formula; space group; system; measured; theory; remark; result
W3Ta; P2/m; -; -; EAM (force field); -; volume 16.3 Å³ per atom
Al5Co2; P63/mmc; -; -; WC; -; density of states within about 0.4 eV of the Fermi level 0.268 states/eV per atom
ZnSrF4; P4/mmm; -; -; HSE06 hybrid DFT; -; calculated band gap 6.31 eV
GaCu4Co3; P3m1; -; -; revPBE; -; "density of states within about 0.2 eV of the Fermi level 0.580 states/eV per atom; spin polarisation near the Fermi level -44.76 %; largest spin moment on one atom 1.614 μB"
AlGa3As4; P3m1; -; -; PET-OMAD-S+D3(BJ) (machine-learned potential); -; bulk modulus 68 GPa
AlGaO3; Cm; +1% biaxial strain in the (001) plane; -; MACE-MPA-0 (machine-learned potential); -; "energy relative to the unstrained cell 2.260 meV/atom; mean in-plane stress, positive in tension 3.498 GPa"
PbSi2C3; Imm2; +2.4% uniaxial strain along [010]; -; PBEsol+D3(BJ); -; calculated band gap 0.39 eV
Sn2Pb2S3Te; Pmmm; -; -; PET-OMat-S (machine-learned potential); without LO-TO splitting; highest zone-center phonon frequency 188 cm⁻¹
ZnCdMg4O6; P2/m; -; -; DFT (PBEsol); -; mean electron effective mass 0.29 electron masses
beta-trisilicon tetranitride; -; -; static permittivity 7.9 (ceramic, hot-pressed, at 10 GHz); DFT (PBE); -; static dielectric constant 8.2
4H-stannic selenide; P63mc; -4.5% biaxial strain in the (0001) plane; -; PBE+D3(BJ); -; strain normal to the (0001) plane 3.826 %
Zn3AuMn4; P4/mmm; +0.5% uniaxial strain along [100]; -; DFT (PBE); -; net magnetic moment 1.74 μB per atom
Ni2CoHfSi4; Pm; -1% uniaxial strain along [100]; -; WC; -; density of states within about 0.2 eV of the Fermi level 0.481 states/eV per atom
NbLaBa2O6; C2/m; -2.4% biaxial strain in the (010) plane, other dimensions held; -; AM05; -; calculated band gap 3.09 eV
Mo4S3Se5; P3m1; -; -; GFN1-xTB (tight binding); doubtful: it relaxed to a cell whose proportions differ from the given one's by over 8%; calculated smallest direct gap 0.694 eV
Rh5B4; P63/mmc; -2% uniaxial strain along [11-20]; -; DFT (PBEsol); doubtful; density of states within about 0.4 eV of the Fermi level 0.322 states/eV per atom